Crystal	Method	Result
Se-doped a-Ti₀.₅₀(Si,Ge)0.50/Si₀.₅Ge₀.₅ contact sample 13 (dopant on Si site 2, plane 4, coordination: 2 Ge + 2 Si)	r2SCAN (VASP, relaxed)	segregation energy from the bulk -1.22 eV; shift of the electron barrier -0.726 eV; volume added by the dopant 7.63 Å³
chemisorbed O on 1 ML Rh/Ir(111) after dosing 30 L of O₂ at 400 K	PET-MAD (a learned potential)	adsorption energy of the last O atoms -1.63 eV; mean O adsorption energy -2.44 eV
Σ19 grain boundary on the (331) plane of rhodium with phosphorus in interstitial hole 1	PET-MAD (a learned potential)	segregation energy per defect -1.81 eV; boundary energy -0.626 J/m²; excess volume 0.752 Å
germanium contacted by amorphous Ti₀.₅₀Ge₀.₅₀ (sample 1) with Se in place of Ge at site 2 of plane 2 (4 neighboring Ge atoms)	PET-MAD (a learned potential, unrelaxed)	segregation energy from the bulk -0.636 eV
Sb for Si in plane 2 (site 3, with 1 Ti and 4 Si as neighbours) at a contact of amorphous Ti0.50Si0.50 on Si, sample 17	a tunnelling model on HSE06 with spin–orbit coupling	log10 of the contact resistivity in Ω cm² -9.15
O/Ru(0001) after exposure to 30 L of O₂ at 200 K	kinetic Monte Carlo on r2SCAN (VASP)	oxygen coverage 0.57 ML
oxygen adsorbed on Pd(111) strained by -4.5%	PET-MAD (a learned potential)	O adsorption energy at 1/4 ML -1.93 eV; O adsorption energy from 1/4 to 1/2 ML -1.13 eV; O adsorption energy from 1/2 to 1 ML 0.534 eV; upright O vibration at 1/4 ML 498 cm⁻¹
B for Si in plane 4 (site 4, with 4 Si as neighbours) at a contact of amorphous Ti0.50Si0.50 on Si, sample 9	r2SCAN (VASP, relaxed)	segregation energy from the bulk -0.736 eV; shift of the electron barrier 0.476 eV; volume added by the dopant -13.3 Å³
C migration along the Si⁰-Si¹⁺-O path at the Si(110)/SiO₂ interface (model D, entry 35: Si-Si bond length 2.38 Å, Si-O-Si bond angle 140°)	PET-MAD (a learned potential)	formation energy relative to the atom in crystalline Si 0.0518 eV; migration barrier 3.50 eV
Pb hopping along O-Sn(for Si⁴⁺)-O at a Si(001)/SiO2 interface, model A (around 8: Si-O-Si 134° and 125°) at +4.2% strain	PET-MAD (a learned potential)	formation energy relative to the atom in crystalline Si -0.933 eV; energy change in the hop 0.0251 eV
Ge diffusion along Si¹⁺–O–Si⁴⁺ at the Si(110)/SiO₂ interface (model D, crossing 11, Si–O–Si angle 130°)	PET-MAD (a learned potential)	formation energy relative to the atom in crystalline Si 3.32 eV; migration barrier 0.961 eV
H₃Si-SnH₃ bond activation by insertion of AlF	CCSD(T) (PySCF, jul-cc-pV(D+d)Z)	insertion barrier 124.63 kJ/mol; reaction energy -47.87 kJ/mol
a Σ5(310) grain boundary in Cu with S in hole 1, in a 2-fold cell	DFT-r2SCAN	segregation energy per defect -0.739 eV; boundary energy 0.676 J/m²; excess volume 0.595 Å; specific resistance 0.4554 fΩ m²
Σ3 (110) twist grain boundary in Mo with O at interstitial site 2	LDA (CP2K, unrelaxed, basis: double-ζ polarised, transmission mesh ang: 100)	specific resistance 1.113 fΩ m²
Si hopping along O-Ge(for Si⁴⁺)-CH2(for O) at a Si(111)/SiO2 interface, model A (around 16: Si-O-Si 139° and 152°)	PET-MAD (a learned potential)	formation energy relative to the atom in crystalline Si 2.53 eV; energy change in the hop 0.743 eV
Cu Σ17(410) GB with a loose-site vacancy and a tight-site vacancy	LDA (SIESTA, unrelaxed, basis: double-ζ polarised)	specific resistance 0.3972 fΩ m²
O-covered V–Fe–V(110) surface under a strain of -4.95%	r2SCAN (VASP)	O adsorption energy at 1/4 ML -5.29 eV; O adsorption energy from 1/4 to 1/2 ML -4.22 eV; O adsorption energy from 1/2 to 1 ML -3.13 eV
Σ3(112) grain boundary of molybdenum with solute S in interstice 1	PET-MAD (a learned potential)	segregation energy per defect -1.23 eV; boundary energy -1.03 J/m²; excess volume 1.06 Å
a (10-15) grain boundary in Ru with S in hole 3 and C for its roomy atom and S for its tight atom	PET-MAD (a learned potential)	segregation energy per defect -0.573 eV; boundary energy 0.839 J/m²; excess volume 1.06 Å
O/Nb(110) after exposure to 100 L of O₂ at 300 K	PET-MAD (a learned potential)	adsorption energy of the last O atoms -4.93 eV; mean O adsorption energy -5.51 eV
S migration along Si²⁺-O-Si⁴⁺ at the Si(001)/SiO₂ interface (model A, across site 29, Si-O-Si angle 171°)	PET-MAD (a learned potential)	energy change in the hop 0.364 eV; migration barrier 0.766 eV
oxygen on a monolayer of Pt on Os(0001) at +4% strain	RPA (VASP)	O adsorption energy at 1/4 ML -1.02 eV; O adsorption energy from 1/4 to 1/2 ML -0.405 eV
silicon jump along the O–Ge–O linkage, where germanium replaces Si⁴⁺, around site 8 (Si–O–Si bond angles 129° and 153°) in Si(110)–SiO₂ interface model A strained by -0.1%	PET-MAD (a learned potential)	formation energy relative to the atom in crystalline Si 2.23 eV; energy change in the hop 0.0414 eV
amorphous Ti₀.₅₀(Si,Ge)0.50 contact on Si₀.₅Ge₀.₅ (sample 13) with Ga next to 2 Ti, 4 Ge and 1 Si atoms at void site 1 of the film	PET-MAD (a learned potential, unrelaxed)	segregation energy from the bulk 1.21 eV
hydrogen defect of charge +1 moving along an O-Si⁴⁺-O unit in the amorphous SiO₂ network (structure A, around site 12, 123° and 154° Si-O-Si bridges)	HSE06 (CP2K, on relaxed structures)	energy change in the hop -0.0989 eV; migration barrier 1.53 eV
a-Ti₀.₅₀(Si,Ge)0.50/Si₀.₅Ge₀.₅ contact sample no. 7 with As_Ge at film site no. 3 (1 Ti + 3 Si coordination)	DFT-r2SCAN	volume added by the dopant -0.667 Å³; energy left once the dopant is taken out 0.00010 eV; volume change left once the dopant is taken out, in size 0.083 Å³
a Σ5(210) grain boundary in Cu with C in hole 1, in a 2-fold cell	DFT-r2SCAN	segregation energy per defect -0.894 eV; boundary energy 0.507 J/m²; excess volume 0.447 Å; specific resistance 0.4033 fΩ m²
Σ11(113) coincidence-site-lattice boundary in rhodium hosting nitrogen in interstitial cavity 1 (cell size ×2)	r2SCAN (our DFT code, on a learned potential's structure)	specific resistance 0.2985 fΩ m²
As hopping along Si⁰-Si²⁺-O at a Si(001)/SiO2 interface, model B (entry 21: Si-Si 2.35 Å, Si-O-Si 142°) at -1.2% strain	HSE06 (CP2K, on relaxed structures)	energy change in the hop 1.40 eV; migration barrier 2.71 eV
O₂ on Ir(111) at zero precoverage	BEEF-vdW (VASP)	O2 dissociation barrier 0.00 eV; O2 dissociative adsorption energy -3.07 eV; work function before O2 arrives 5.66 eV
sodium diffusion along the Si²⁺–O–Si⁴⁺ bridge (across site 15, ∠Si–O–Si = 142°) in Si(001)/SiO₂ interface model A with a net charge of +1	r2SCAN (VASP, relaxed)	energy change in the hop 0.981 eV; migration barrier 1.30 eV
S for Si in plane 2 (site 1, with 4 Si as neighbours) at a contact of amorphous Ti0.50Si0.50 on Si, sample 23	HSE06 with spin–orbit coupling	segregation energy from the bulk -1.27 eV; shift of the electron barrier -0.417 eV